Computed values

Crystal	Space group	Case	Functional	Remark	Result
GeSi<sub>2</sub>	P2<sub>1</sub>/m	(100)-oriented surface, H-capped slab of thickness 11.0 Å	hybrid DFT (HSE06)	-	ionization potential 5.2 eV
Fe<sub>6</sub>CoGe	P4/mmm	Ir<sub>Co</sub>, site fraction 1/4	DFT (r2SCAN)	-	substitution energy 0.1 eV
SrCuMnGe2	I-4m2	(100) surface, 6.3 Å film	DFT-PBEsol	-	net moment 0.6 μB per atom
BaCaCu<sub>2</sub>Si<sub>2</sub>	P-3m1	-	vdW-DF3-opt1	-	density of states within about 0.2 eV of the Fermi level 0.682 states/eV per atom
LaScZn<sub>4</sub>	F-43m	neutral Vac<sub>Zn</sub>, 24-atom host supercell, chemical potentials taken from the elemental phases	rev-vdW-DF2	doubtful: it includes the strain energy of another functional's geometry	defect formation energy 1.3 eV
Sr2O5I	C2	(100) surface, 4.5 Å film	vdW-DF-cx	-	density of states within about 0.2 eV of the Fermi level 0.339 states/eV per atom
Ba2BiTaO6	R-3	Ru substituting for Ta, 1 in 4	DFT (LDA)	-	net spin moment of the cell 3 μB; largest spin moment on one atom 1.859 μB
HfCrFeAl	F-43m	(110)-oriented surface, 4.3-Å-thick slab	DFT (r2SCAN)	doubtful	surface energy 2.1 J/m²
Hf<sub>2</sub>Zr<sub>2</sub>CN	Cmmm	O<sub>N</sub>, site fraction 1/4	r2SCAN+D3(BJ)	-	density of states within about 0.4 eV of the Fermi level 0.465 states/eV per atom
MgPbSSe	P-6m2	-	evGW0@r2SCAN	-	calculated widest gap near the Fermi level 1.138 eV; calculated gap between filled and empty levels 1.138 eV
ThCo<sub>9</sub>Si<sub>2</sub>	I4<sub>1</sub>/amd	neutral Vac<sub>Si</sub>, 24-atom host supercell, chemical potentials taken from the elemental phases	DFT-PBEsol	-	defect formation energy 3.8 eV
KTaN2	I-42d	O substituting for N, 1 in 16	DFT (LDA)	doubtful: it includes the strain energy of another functional's geometry	substitution energy -1.1 eV
ThNI	-	Br<sub>I</sub> in a sheet, with 25% bromine	r2SCAN+rVV10	-	ionization potential 6.2 eV
Ru<sub>2</sub>Co	P-6m2	(11-20)-oriented surface, 4.0-Å-thick slab	hybrid DFT (HSE06)	-	calculated band gap 0.0 eV
PdNiAu<sub>6</sub>	I4/mmm	-	SevenNet-l3i5 (machine-learned potential)	-	volume 17 Å³ per atom
BaNb<sub>2</sub>O<sub>6</sub>	Pbam	(100)-oriented surface, 6.1-Å-thick slab	r2SCAN+D3(BJ)-ATM	-	surface energy 0.9 J/m²
LaTiPO	P4/nmm	Se<sub>P</sub>, site fraction 1/8	DFT (r2SCAN)	-	density of states within about 0.4 eV of the Fermi level 0.459 states/eV per atom
Rb<sub>2</sub>CaSn<sub>2</sub>Se<sub>4</sub>	C2/m	(010)-oriented surface, 8.3-Å-thick slab	mBEEF	doubtful: it includes the strain energy of another functional's geometry	surface energy 0.3 J/m²
V<sub>3</sub>PdCu	I4mm	(110)-oriented surface, 6.4-Å-thick slab	optPBE-vdW	doubtful: it includes the strain energy of another functional's geometry	surface energy 2.1 J/m²
Ta2WS5Se	Cm	-	rVV10	-	bulk modulus 54 GPa
CoNi<sub>3</sub>GeSi<sub>3</sub>	R3	Al<sub>Ge</sub>, site fraction 1/4	hybrid DFT (HSE06)	-	substitution energy -1.7 eV
Ca<sub>3</sub>Mg<sub>4</sub>Y<sub>2</sub>	P-3m1	(0001)-oriented surface, 10.2-Å-thick slab	PET-OMAD-S (machine-learned potential)	-	surface energy 0.4 J/m²
Ba3Cr2S6	R-3c	neutral Cr vacancy (site 2 of 2), 44-atom cell, from the pure elements	r2SCAN+rVV10	not the ground state; doubtful: it includes the strain energy of another functional's geometry	defect formation energy 5.6 eV
CaMg<sub>3</sub>Zn	P2<sub>1</sub>/m	(010)-oriented surface, 8.5-Å-thick slab	r2SCAN+D3(BJ)	-	work function 3.4 eV
CaLa<sub>4</sub>N<sub>4</sub>	I4/m	(001)-oriented surface, 10.5-Å-thick slab	hybrid DFT (HSE06)	-	density of states within about 0.2 eV of the Fermi level 0.194 states/eV per atom
Nb<sub>4</sub>BC<sub>7</sub>	P-6m2	-	PET-OMAD-S (machine-learned potential)	doubtful: it relaxed to a cell whose proportions differ from the given one's by over 8%	highest zone-centre vibration of the computed cell 1014 cm⁻¹; energy of mixing from NbB2 and NbC2 in the P63/mmc structure -105.9 meV/atom
NiPd<sub>7</sub>Cu<sub>2</sub>Ag<sub>2</sub>	P1	-	DFT-PBEsol	-	density 11.26 g/cm³; mean distance to the nearest neighbour 2.630 Å; lattice constant a 4.720 Å; lattice constant b 5.969 Å; lattice constant c 6.641 Å; mean distance from Pd to its 12 nearest neighbours 2.717 Å
BaSrHfSe<sub>4</sub>	Pm	-	BEEF-vdW	doubtful	hole mass (harmonic mean over directions) 1.382 m_e
RbSb	P2<sub>1</sub>2<sub>1</sub>2<sub>1</sub>	Sn<sub>Sb</sub> (7-fold site), site fraction 1/16	r2SCAN+rVV10	-	net spin moment of the cell 1 μB; largest spin moment on one atom 0.250 μB
ZrTi<sub>3</sub>Se<sub>8</sub>	P2/m	-	r2SCAN+D3(BJ)	-	mean distance from Ti to its 6 nearest neighbours 2.561 Å
HAlSeO<sub>5</sub>	C2/c	-	DFT (r2SCAN)	-	volume 10 Å³ per atom
TaMoO<sub>4</sub>	I4<sub>1</sub>md	-	DFT-PBEsol	-	calculated band gap 0.0 eV